Crystal	Space group	Theory	Mean bond length between the V site and its 8 nearest neighbours [Å]
intermetallic TaVMo₂	C2/m, monoclinic	r²SCAN	2.727